First-principles data

Mg2Zr5O12 (P-1) was studied in r2SCAN meta-GGA, where its nearest neighbours (Zr–O) equals 2.01 Å and its nearest neighbours (Mg–O) equals 2.04 Å.
orthorhombic MnPd14Pt (Amm2, #38) was studied in r2SCAN meta-GGA, where its nearest neighbours (Mn–Pd) equals 2.75 Å, its nearest neighbours (Pd–Pd) equals 2.75 Å and its nearest neighbours (Pd–Pt) equals 2.75 Å.
Within r2SCAN+rVV10, triclinic LiC5H3O2N4·2H2O (P1, #1) is found to have a nearest neighbours (O–H) of 0.98 Å, a nearest neighbours (N–H) of 1.03 Å, a nearest neighbours (C–H) of 1.08 Å, a nearest neighbours (C–O) of 1.25 Å, a nearest neighbours (C–N) of 1.31 Å and a nearest neighbours (Li–O) of 1.88 Å.
trigonal Cs3RbCo2Cl8 (P-3m1, #164) was studied in r2SCAN+U+rVV10, where its nearest neighbours (Co–Cl) equals 2.23 Å, its nearest neighbours (Rb–Cl) equals 3.04 Å and its nearest neighbours (Cs–Cl) equals 3.27 Å.
Within r2SCAN meta-GGA, hexagonal LaScCu4 (P6/mmm, #191) is found to have a nearest neighbours (Cu–Cu) of 2.45 Å, a nearest neighbours (Sc–Cu) of 2.80 Å and a nearest neighbours (La–Cu) of 3.23 Å.
orthorhombic Ca2AgZn (Amm2, #38) was studied in r2SCAN meta-GGA, where its nearest neighbours (Ag–Zn) equals 2.70 Å, its nearest neighbours (Ca–Ag) equals 3.16 Å and its nearest neighbours (Ca–Zn) equals 3.18 Å.
Within r2SCAN meta-GGA, Ca2Pd(PO4)2 (C2/m) is found to have a nearest neighbours (P–O) of 1.51 Å, a nearest neighbours (Pd–O) of 2.01 Å and a nearest neighbours (Ca–O) of 2.35 Å.
orthorhombic Y2ZrAl (Imm2, #44) was studied in r2SCAN meta-GGA, where its nearest neighbours (Zr–Al) equals 2.88 Å and its nearest neighbours (Y–Al) equals 3.08 Å.
Within r2SCAN meta-GGA, trigonal Ra3In2UO9 (P-3m1, #164) is found to have a nearest neighbours (U–O) of 2.09 Å, a nearest neighbours (In–O) of 2.12 Å and a nearest neighbours (Ra–O) of 2.91 Å.
Na2FeU2(C2O4)6·4H2O (P-1) was studied in r2SCAN+U, where its nearest neighbours (H–O) equals 0.97 Å, its nearest neighbours (C–O) equals 1.23 Å, its nearest neighbours (Fe–O) equals 2.12 Å, its nearest neighbours (Na–O) equals 2.32 Å and its nearest neighbours (U–O) equals 2.35 Å.
cubic YZrRuIr (F-43m, #216) was studied in r2SCAN meta-GGA, where its nearest neighbours (Y–Ru) equals 2.89 Å, its nearest neighbours (Zr–Ir) equals 2.89 Å and its nearest neighbours (Zr–Ru) equals 2.89 Å.
Within r2SCAN meta-GGA, trigonal Cs3CaSn2F9 (P-3m1, #164) is found to have a nearest neighbours (Ca–F) of 2.25 Å, a nearest neighbours (Sn–F) of 2.36 Å and a nearest neighbours (Cs–F) of 3.29 Å.